Within r2SCAN+D3(BJ)-ATM, Lu2Si2O7 [C2/m] is found to have a static dielectric constant of 8.4.

Within HSE06, chalcopyrite ZnSnP2 [I-42d] (at 2 GPa) is found to have a computed minimum direct band gap of 1.859 eV. In experiments on ZnSnP2 (chalcopyrite, I-42d) at ambient pressure, the band gap is 1.66 eV (at Γ).

Within LAK, YCdRbBrCl5 [P1] (remark: doubtful) is found to have a harmonic mean of the directional hole effective masses of 7.480 m0.

RbNaTeCl6 [P312] (on the lattice of RbNaTeBr6) was studied in HSE06, where its computed energy band gap equals 3.94 eV.